Simulation summary

crystal & system & theory & remark & result \\
\hline
OH-covered Cu₂O(100) (5.6 bridging OH per nm²), a model for native Cu oxide & reaction O-H* + Ta(NMe2)5 → O-Ta(NMe2)4* + HNMe2 (Ta(NMe2)5 = pentakis(dimethylamido)tantalum), 1.43 nm² cell & r²SCAN+rVV10 & - & Ta-O distance of the bond formed in the reaction, in the product geometry 1.95 Å \\
amorphous SiO2 with 4.1 OH per nm² & reaction O-H* + Ta(NtBu)(NMe2)3 → O-Ta(NtBu)(NMe2)2* + HNMe2 (Ta(NtBu)(NMe2)3 = (tert-butylimido)tris(dimethylamido)tantalum), 1.45 nm² cell & r²SCAN+rVV10 & one patch of a glass that a learned potential made; the slab has a lower form & Ta-O distance of the bond formed in the reaction, in the product geometry 2.01 Å \\
bare amorphous InGaZnO4 & reaction Ta(NMe2)5 → Ta(NMe2)4* + NMe2* (dissociative adsorption), 1.16 nm² cell & r²SCAN+rVV10 & one patch of a glass that a learned potential made; other bonds change too & Ta–O distance for the bond formed in the reaction, in the product 1.88 Å; N–Ga distance for the bond formed in the reaction, in the product 1.89 Å \\